Computed values

Q: What does r²SCAN+rVV10 give for La$_{3}$IrSb [Pnma, #62]?
A: The electronic DOS at the Fermi energy is 0.54 per eV per atom.

Q: What does r²SCAN give for TcIr [P-6m2, #187]?
A: The electronic DOS at the Fermi energy is 0.71 per eV per atom.

Task: estimate the r²SCAN result for La$_{4}$Zn$_{3}$ [R-3m, #166].
Answer: electronic DOS at the Fermi energy 1.17 per eV per atom

Q: What does r²SCAN give for Y8NSe4S3 [R-3m]?
A: The electronic DOS at the Fermi energy is 0.37 per eV per atom.

Task: estimate the r²SCAN result for MgPt$_{2}$Zn$_{2}$ [P4/mbm, #127].
Answer: electronic DOS at the Fermi energy 0.22 per eV per atom

Task: estimate the r²SCAN result for Mg$_{2}$Au$_{9}$ [C2/m, #12].
Answer: electronic DOS at the Fermi energy 0.25 per eV per atom

Task: estimate the r²SCAN result for LaPtZn$_{2}$Ge [Imm2, #44].
Answer: electronic DOS at the Fermi energy 0.46 per eV per atom

Task: estimate the r²SCAN result for LaGe [Cmcm].
Answer: electronic DOS at the Fermi energy 0.63 per eV per atom